Q: What does HISS give for an O vacancy with added H near the interface of amorphous Al$_{2}$O$_{3}$ on β-Ga$_{2}$O$_{3}$($\bar{2}$01) (in the amorphous Al$_{2}$O$_{3}$, 0.7 Å away from interface 2) (remark: one site in one model; a lower structure may be missing; the passivant doesn't stay bonded at the defect; its depth differs with its charge; not checked against measurements)?
A: The binding energy (positive if bound) relative to a free H atom (Fermi level at the VBM of β-Ga2O3) is 7.15 eV and the binding energy (positive if bound) relative to a free H atom (Fermi level at mid-gap of β-Ga2O3) is 4.48 eV.

Q: What does HISS give for a V_S–H complex near the a-SiO$_{2}$/1L-MoS$_{2}$ interface (interface 1, 1.5 Å deep in the monolayer MoS$_{2}$) (remark: one site in one model; a nearby site is lower; a lower state of another sort isn't counted; includes a wider rearrangement of the stack; not checked against measurements)?
A: The H binding energy at fixed charge state q = -2 (free-atom reference, positive = bound) is 2.26 eV and the energy to remove the bound H as a free atom, with E$_{F}$ at the CBM of monolayer MoS$_{2}$ is 2.77 eV.

Q: What does r2SCAN give for B on Si's site with added H near the interface of SiO2 on Si(001) (0.6 Å into the Si from interface 1) (remark: one site in one model; not checked against measurements)?
A: The H binding energy at fixed charge state q = +1 (free-atom reference, positive = bound) is 1.89 eV, the H binding energy at fixed charge state q = 0 (free-atom reference, positive = bound) is 3.23 eV, the H binding energy at fixed charge state q = -1 (free-atom reference, positive = bound) is 0.80 eV, the H binding energy with respect to the isolated atom, Fermi energy at the valence-band edge of Si (positive if binding is favourable) is 3.23 eV, the E$_{bind}$ (isolated H atom reference, E$_{F}$ = E$_{V}$ + E$_{g}$/2 of Si, > 0 if bound) is 3.23 eV and the binding energy relative to an isolated H atom with the Fermi level at the Si conduction band minimum (positive = bound) is 2.87 eV.

Q: What does r2SCAN give for B on C's site with added H near the interface of SiO2 on the polar faces of 4H-SiC (6.4 Å into the 4H-SiC from interface 1, the Si face, (0001), of 4H-SiC against SiO2) (remark: one site in one model; not checked against measurements)?
A: The H binding energy at fixed charge state q = 0 (free-atom reference, positive = bound) is 2.56 eV, the H binding energy at fixed charge state q = -1 (free-atom reference, positive = bound) is -0.08 eV, the H binding energy E$_{b}$ (vs. free atom, positive = bound, E$_{F}$ at the 4H-SiC VBM) is 2.56 eV and the H binding energy relative to the gas-phase atom (positive when bound, E$_{F}$ midway between the VBM and CBM of 4H-SiC) is 1.65 eV.

Q: What does HISS give for Pt on Si's site with added H near the interface of SiO2 on Si0.75Ge0.25(001) strained to Si (3.4 Å into the Si0.75Ge0.25 from interface 1) (remark: one site in one model; not checked against measurements)?
A: The E$_{b}$ vs. free H atom (E$_{F}$ = E$_{c}$ of Si$_{0.75}$Ge$_{0.25}$, > 0 if bound) is 2.68 eV.

Q: What does HISS give for the V_Ga-H complex near the interface of coherently strained Al$_{0.25}$Ga$_{0.75}$N on GaN(0001) (4.2 Å into the Al0.25Ga0.75N from interface 1, the Ga face, (0001), of GaN against Al0.25Ga0.75N) (remark: one site in one model; the defect moves or rebonds away from this site; not checked against measurements)?
A: The H binding energy at fixed charge state q = +4 (free-atom reference, positive = bound) is 4.66 eV, the H binding energy at fixed charge state q = +3 (free-atom reference, positive = bound) is 4.27 eV, the H binding energy at fixed charge state q = +2 (free-atom reference, positive = bound) is 3.84 eV and the H BE w.r.t. isolated atom (Fermi level at GaN VB maximum, positive = bound) is 4.66 eV.

Task: estimate the HISS result for an N vacancy with added H near the interface of Al2SiO5 on GaN(0001) (0.8 Å into the GaN from interface 2, the N face, (000-1), of GaN against Al2SiO5) (remark: one site in one model; includes a wider rearrangement of the stack; not checked against measurements).
Answer: H binding energy at fixed charge state q = +1 (free-atom reference, positive = bound) 1.39 eV

Task: estimate the HSE06 result for C_O + H near the interface of amorphous SiO$_{2}$ on amorphous InGaZnO$_{4}$ (in the amorphous InGaZnO$_{4}$, 1.7 Å away from interface 1) (remark: one site in one model; includes a wider rearrangement of the stack; the passivant doesn't stay bonded at the defect; not checked against measurements).
Answer: H binding energy at fixed charge state q = +3 (free-atom reference, positive = bound) 3.37 eV